First-principles data

We ran HSE06 on interstitial H near the interface of amorphous Al2O3 on β-Ga2O3(-201) (depth of 1.1 Å in amorphous Al₂O₃ from interface 2, 1 O neighbor(s) in charge state +1, 1 Ga neighbor(s) in charge state -1) (remark: one site in one model; shallow levels aren't counted) and found that its stable charge with the Fermi level at the VBM of β-Ga2O3 is 1 e and its stable charge with the Fermi level at the CBM of β-Ga2O3 is -1 e.